First-principles data

Q: What does mBEEF give for o-ErMnO3?
A: The largest local spin magnetic moment μ_spin is 3.660 μB.

Q: What does r2SCAN+rVV10 give for K3Ta2FeO9 (No. 164)?
A: The largest local spin magnetic moment μ_spin is 2.380 μB.

Q: What does HISS give for BaFeTeO6 (P312) (remark: doubtful: the run may have ended in a false, metastable or unconverged electronic or spin state)?
A: The largest local spin magnetic moment μ_spin is 2.098 μB.

Task: estimate the PBEsol result for Rb2MnHgCl6 (No. 148) (remark: not the ground state).
Answer: largest local spin magnetic moment μ_spin 4.317 μB

Task: estimate the r2SCAN result for the (100) surface of Ti2VO4 (Fdd2) (7.1 Å film) (remark: doubtful).
Answer: largest local spin magnetic moment μ_spin 2.117 μB

Q: What does N12-SX give for Ba2NiN2 (No. 139)?
A: The largest local spin magnetic moment μ_spin is 1.118 μB.

Task: estimate the r2SCAN result for Ca4PrB3O10 (No. 8).
Answer: largest local spin magnetic moment μ_spin 1.898 μB

Q: What does r2SCAN give for Pu2O2S (No. 164)?
A: The largest local spin magnetic moment μ_spin is 4.928 μB.

Task: estimate the HISS result for a neutral vacant Al site (next to 4 Al, 6 Co and 4 Cu) in Co3CuAl2 (No. 99) (calculated in a cell of 24 atoms).
Answer: largest local spin magnetic moment μ_spin 1.828 μB

Q: What does r2SCAN+SOC give for Rb2LiCrI6 (No. 164)?
A: The largest local spin magnetic moment μ_spin is 3.200 μB and the magnitude of the largest atomic orbital magnetic moment is 0.055 μB.

Q: What does PBEsol give for the Tl2MnSnTe4(100) surface (No. 121) (thickness t = 8.4 Å) (remark: not the ground state)?
A: The largest local spin magnetic moment μ_spin is 4.255 μB.

Q: What does r2SCAN+SOC give for the (11-20) surface of RbCeSe2 (R-3m) (4.3 Å film)?
A: The largest local spin magnetic moment μ_spin is 0.973 μB and the magnitude of the largest atomic orbital magnetic moment is 0.206 μB.

Task: estimate the GAM result for the TlMnAsI6(11-20) surface (No. 149) (thickness t = 3.7 Å).
Answer: largest local spin magnetic moment μ_spin 4.391 μB

Q: What does LDA give for a 2D sheet of VCdI4 (No. 12) (1-layer slab)?
A: The largest local spin magnetic moment μ_spin is 2.774 μB.

Q: What does PBEsol+SOC give for the Mg3MnO4(100) surface (No. 139) (thickness t = 4.3 Å) (remark: not the ground state)?
A: The largest local spin magnetic moment μ_spin is 4.383 μB and the magnitude of the largest atomic orbital magnetic moment is 0.001 μB.

Task: estimate the r2SCAN result for the (10-10) surface of Cu2FeAlO4 (P-3m1) (9.8 Å film).
Answer: largest local spin magnetic moment μ_spin 3.986 μB